ωB97M-V//ωB97X-D3(BJ) predicts that gaseous HCNH (name: iminomethyl radical) has a change in cation energy upon geometry optimization from the neutral structure of -1.86 eV. ωB97M-V without VV10//ωB97X-D3(BJ) predicts that gaseous CoCp(OH2) (name: aqua(cyclopentadienyl)cobalt) (remark: not checked against measurements) has a static isotropic electronic polarizability α_iso of 13.1 Å³. rev-vdW-DF2 gives atomic F on the Si-terminated C54-TiSi2(111) surface (axes a < b < c, the most weakly bound atom of an adsorbed layer of 10.3 F atoms/nm² (7 per cell), with the others left on the surface, most stable site) (remark: the clean surface is partly reconstructed; the layer reconstructs the surface, and other reconstructions may be lower) a height of F relative to the top atomic plane of the clean surface of 0.90 Å, a shortest F–Si distance of 1.72 Å, a shortest F–Ti distance of 2.16 Å, a distance from F to its nearest F neighbor in the adlayer of 2.51 Å and a partial charge on F from Bader analysis of -0.84 e. transition-state theory on r2SCAN+rVV10 gives MoO2Cl2 adsorbed on a full inhibitor layer of bis(dimethylamino)dimethylsilane (bound by SiMe2(NMe2)2 → SiC4H12N* + C2H6N*; 1.3 per nm²) on clean tungsten (110) surface (1.48 nm² cell, gas at 10 Pa) (remark: not checked against measurements; with estimated vibrations) a log10 θ_mol,eq (fractional, non-reactive) at 400 °C of 0.0. ωB97M-V//ωB97X-D3(BJ) predicts that the gas-phase ligand exchange Rh(cod)Cp + AlH3 → RhH(cod) + AlH2Cp (cod: 1,5-cyclooctadiene) (remark: not checked against measurements; one step's saddle wasn't found in DFT) has an enthalpy change at 298 K from the separated reactants to the singlet activated complex of step 1 of 2 of 9.2 kJ/mol. BEEF-vdW on rescaled rev-vdW-DF2 geometries predicts that Pt in place of one Si atom 1.6 Å below the Ni/Si-terminated NiSi(010) surface (axes b < a < c) (remark: the same calculation in rev-vdW-DF2 missed its lab check on pure metals; a host atom moved far off its site) has an E_f(Pt_Si) with respect to solid Pt and Si of 0.37 eV and an E_segr from a like site at 5.0 Å depth to this site (negative if exothermic) of -1.04 eV. r2SCAN on HSE06 geometries gives Ca on In's site in bixbyite In2O3 in Ia-3 (charge +1, spin 1, on the In site with 6 O at a mean 2.18 Å, about Ci symmetry, nucleus: In with 6 O at 2.12 to 2.32 Å, 4.81 Å from the atom with the most spin, mean of 2 alike) (remark: a lower, rearranged state exists) a quadrupolar coupling constant CQ of ¹¹⁵In of -88.2 MHz and a spin density integrated over the atom's Voronoi cell of 0.000 electrons. RPBE + harmonic transition-state theory on rescaled rev-vdW-DF2 geometries and vibrations gives inward diffusion of B at the Co/Si-terminated CoSi(100) surface (1.3 B atoms/nm², from its most stable site on the surface to that up to 2.15 Å deep) (remark: not checked against measurements; run without spin, though it may be magnetic) a log₁₀(k/s⁻¹) at 200 °C of 6.5, a log₁₀(k/s⁻¹) at 300 °C of 7.6 and a log₁₀(k/s⁻¹) at 400 °C of 8.4. scalar-relativistic Hartree-Fock gives an isolated pair of neutral Ru and Ag atoms (lowest electronic state found, relative to the separate atoms) (remark: not checked against measurements) a V(r = 0.35 Å) of 8253.5 eV, a V(r = 0.4 Å) of 5652.8 eV, a V(r = 0.45 Å) of 4031.1 eV, a V(r = 0.5 Å) of 2976.3 eV, a V(r = 0.6 Å) of 1703.6 eV and a V(r = 0.7 Å) of 987.2 eV. r2SCAN ΔSCF on r2SCAN+rVV10 geometries gives a C atom (bonded to 3 H and N; one of 4 alike) of intact adsorbed SiH2(NMe2)2 on clean Si-Co-Si trilayer-terminated CoSi2(111) (coverage 0.91 per nm²) (remark: not checked against measurements; partly dissociated, with a bond stretched by over 18%) a core-level C 1s binding-energy shift (relative to C bonded to 3 H and N in gaseous SiH2(NMe2)2, after adding the adsorbate-free surface's work function) of -0.72 eV, an initial-state part of the C 1s shift (relative to C bonded to 3 H and N in gaseous SiH2(NMe2)2, after adding the adsorbate-free surface's work function) of 1.44 eV and a final-state (screening) part of the C 1s shift (relative to C bonded to 3 H and N in gaseous SiH2(NMe2)2, after adding the adsorbate-free surface's work function) of -2.16 eV. B3LYP-D4/C-PCM with no outer waters gives [Ti(NO3)(OH)(H2O)4]2+ (solvent: water) (pentagonal bipyramidal, singlet, ligand bound by 2 O; ligand, in any protonation state: nitrate) a shortest Ti–O(ligand) bond length of 2.128 Å, a longest bond length from Ti to the ligand's O of 2.134 Å, a bond length R(Ti–OH) of 1.717 Å, a shortest bond distance between titanium and an aqua ligand of 2.079 Å and a maximum Ti–O(water) bond length of 2.092 Å. PBEsol ΔSCF on r2SCAN+rVV10 geometries predicts that an N atom (bonded to 2 C and Si) of gaseous (dimethylamino)silane (SiH3(NMe2)) (isolated molecule) has a binding energy Eb of the nitrogen 1s level with respect to the vacuum level on a scale anchored to one measured peak of 404.51 eV and a N 1s core-level shift with respect to N bound to 3 H atoms in gaseous NH3 of -1.01 eV. scalar-relativistic r2SCAN gives the isolated neutral K–Ge diatomic system (lowest electronic state found, the interaction energy over the bare nuclei's repulsion) (remark: not checked against measurements) a screening function at an interatomic distance of 1.8 Å of 0.000994, a screening function at an interatomic distance of 2 Å of 0.000515, a screening function at an interatomic distance of 2.2 Å of 0.000124, a screening function at an interatomic distance of 2.4 Å of -0.000181 and a screening function at an interatomic distance of 2.6 Å of -0.000384. ωB97M-V/SMD//B3LYP-D4 gives Si-O bond breaking by F⁻(aq) in a cluster model of hydrogen silsesquioxane (SiH2(OSiH3)-OSiH3) (3 further explicit waters, etchant at 1 mol/L, associative path) (remark: this method missed its lab check) an electronic energy ΔE of the prereaction complex referenced to the free reactants of -23.6 kJ/mol, a ΔE_elec of the intermediate (adduct) vs. separated reactants of -54.9 kJ/mol and an electronic energy of the product complex relative to the isolated reactants of -44.5 kJ/mol. ωB97M-V/SMD//B3LYP-D4 with 12 explicit outer waters gives the aqueous equilibrium [In(H2O)6]³⁺ + C6H4NO2⁻ ⇌ [In(C6H4NO2)(H2O)4]²⁺ + 2 H2O (ligand, in any protonation state: picolinate) (remark: this method missed its lab check; the method's mean absolute error on like measurements is 1.8 log units) a log₁₀ K_bind (25 °C) of 10.1 and a standard Gibbs free energy of reaction at 25 °C of -57.4 kJ/mol. LAK on r2SCAN geometries predicts that an O atom (bonded to 1 In, 2 Ga and 1 Zn; 2.73 Å from the defect) at an O vacancy (charge +2; the missing O was bonded to 2 Ga and 1 Zn; nearest metals Ga at 1.9 Å, Ga at 2.0 Å, Zn at 2.7 Å, Zn at 2.8 Å and Zn at 3.2 Å) in amorphous phase of InGaZnO4 (3 K/ps quench) (remark: such values missed their lab check; a learned potential made the glass) has a nuclear quadrupole coupling constant C_Q of ¹⁷O of 2.07 MHz. r²SCAN gives interstitial O in a non-crystalline In-Ga-Zn mixed oxide (In:Ga:Zn = 2:3:1 by moles of metal) (charge 0, as a peroxide ion, with O bonded to Ga at 1.97 Å, In at 2.33 Å, In at 2.58 Å, and O bonded to In at 2.29 Å, In at 2.43 Å) (remark: a learned potential made the glass) an O–O bond length of 1.500 Å, a highest harmonic wavenumber of the defect with the host atoms frozen of 837 1/cm and a mean q_Bader of that O of -0.72 e. RPBE gives Zr on Ti's site next to a vacancy of Ti in rock-salt TiN in Fm-3m (in the lowest form on its migration path) (remark: not checked against measurements) an Ω_rel of 2.7 Å³. rev-vdW-DF2//r2SCAN+rVV10 predicts that BCl3 adsorbed on 4H-SiC(0001), with one H on each top Si atom (coverage 1.02 per nm², intact) (remark: not checked against measurements) has an adsorption energy, negative when adsorption is favourable of -0.26 eV. rev-vdW-DF2//r2SCAN+rVV10 predicts that tricarbonyl(trimethylenemethane)ruthenium adsorbed on a full inhibitor layer of ethanol (bound by EtOH → C2H5O* + ½ H2; 5.7 per nm²) on clean ruthenium (0001) surface (1.57 nm² cell) (remark: not checked against measurements; it binds more strongly between the inhibitors) has an E_ads of the molecule (negative = bound) of -0.37 eV. r2SCAN+rVV10 gives a metal-ferroelectric-metal stack of (001)-oriented P4mm PbTiO3 and V(001) electrodes at zero bias (17 cation planes thick, ending in TiO2, bcc V strained to fit the film, abrupt single-domain model, planes counted from the interface that the polarization points away from) (remark: not checked against measurements; the electrode is strained by up to 7.9%) a mean Bader charge per cation in cation plane 1 of 2.14 e, a mean Bader charge per cation in cation plane 2 of 1.42 e, a mean Bader charge per cation in cation plane 3 of 2.28 e, a mean Bader charge per cation in cation plane 4 of 1.42 e, a mean Bader charge per cation in cation plane 5 of 2.28 e and a mean Bader charge per cation in cation plane 6 of 1.43 e. optB88-vdW//rev-vdW-DF2 gives CHCHCHC adsorbed on Al-terminated γ-TiAl(110) (remark: the same calculation in rev-vdW-DF2 missed its lab check) a formation energy referenced to gas-phase CH4 and H2 of 3.74 eV. r2SCAN+rVV10 on rev-vdW-DF2 geometries predicts that an ordered monolayer of the alkyne C6H10 (R-C≡CH → RCC* + ½ H2, R = butyl) on bare Cu(100) substrate (4.51 molecules per nm², 2 per cell) (remark: this kind of calculation missed its lab check; such changes were mostly too negative) has a change in work function after coating (Δφ) of -1.76 eV. PBEsol + Boltzmann transport with a constant mean free path gives In2PdCa in Cmcm, #63 (r2SCAN structure, axes a < c < b) (remark: the same calculation in r2SCAN missed its lab check) an apparent carrier concentration from the magnitude of the mean Hall coefficient at 295 K of 9.67 ×10²² cm⁻³ and a μH(295 K) per nm of mean free path of 0.423 cm2/V·s. r2SCAN on r2SCAN+rVV10 geometries predicts that a substrate-free TiO2 film (tetragonal rutile, P42/mnm) with (101) orientation and 6 layers of cations (2×1 cell, with 2 × (O replaced by 2 F) on each face per 50 Å² cell) (remark: not checked against measurements) has a surface energy γ (mean of both faces, relative to the crystal and free HF and H2O at 0 K) of -0.09 J/m², an E_sub per substitution of 2 F for one O on the pristine slab, using HF and producing H2O (negative when energetically favoured) of -2.065 eV and a vacuum-level difference ΔE_vac between the two sides (absolute value) of 0.00 eV. optB86b-vdW gives a bilayer of α-In2Se3-type In2S3 (fourfold side down) in AbBcA CaAbC stacking (sites lettered from the bottom, anions in capitals) (remark: not checked against measurements; rough, as the gap is nearly or fully closed; a layer's own planes slip at some shifts, so it may keep its form only by symmetry) an energy of the valence band top measured from the vacuum level above of -7.157 eV and a CBM vs. vacuum (top surface) of -7.144 eV. harmonic transition-state theory on rev-vdW-DF2 predicts that the reaction SiBrCl* → SiCl* + Br* on Si-terminated TaSi2(10-12) (remark: this method missed its lab check on barriers) has a log10 k_fwd (s⁻¹) at 200 °C of 11.4, a log10 k_fwd (s⁻¹) at 300 °C of 11.6, a log10 k_fwd (s⁻¹) at 400 °C of 11.8 and a log10(k_rev/s⁻¹) at 300 °C, per site at unit coverages of 4.5. ωB97X-D3(BJ) gives gaseous MoO(SiH3O)(SiH3)Cl2 a μ of 1.81 D. optB88-vdW//r2SCAN+rVV10 gives tetrakis(tert-butoxo)hafnium adsorbed on a full inhibitor layer of bis(dimethylamino)dimethylsilane (bound by SiMe2(NMe2)2 + H* → SiC4H12N* + C2H7N; 2.1 per nm²), less one molecule per cell, on amorphous SiO2 surface with an OH density of 4.1 nm⁻² (1.45 nm² cell) (remark: not checked against measurements; crowded by its periodic images; one patch of a glass that a learned potential made; the reference layer relaxed to a lower form; the slab has a lower form) an E_ads of the molecule (negative = bound) of -1.53 eV. ωB97M-V/SMD//B3LYP-D4 gives the aqueous cleavage of the Si-Si bond of Si(OH)-Si at a corner of a ten-atom cage cut from silicon and capped with H, as on a (111) face (a cluster model of silicon) by water (3 further explicit waters, in pure water, associative path) (remark: this method missed its lab check) an electronic energy ΔE of the prereaction complex referenced to the free reactants of -33.3 kJ/mol, a relative electronic energy of the first intermediate (adduct, separated reactants = 0) of 39.3 kJ/mol, an electronic energy ΔE of intermediate 2 (after bond scission, with a new group bound to the centre) referenced to the free reactants of 55.3 kJ/mol, a TS3 electronic energy relative to the sum of the isolated reactant energies (2-fold H transfer) of 65.0 kJ/mol and an electronic energy of the product complex relative to the isolated reactants of -100.0 kJ/mol. scalar-relativistic r2SCAN predicts that the isolated neutral Ge–Sr diatomic system (lowest electronic state found, positive if the Sr end is positive) has a dipole moment at a separation of 2.2 Å of 5.59 D, a dipole moment at a separation of 2.4 Å of 2.84 D and a dipole moment at a separation of 2.6 Å of 3.56 D. ωB97M-V without VV10//ωB97X-D3(BJ) predicts that gaseous RuCpEt (name: (cyclopentadienyl)(ethyl)ruthenium) has a dipole moment μ of 0.87 D.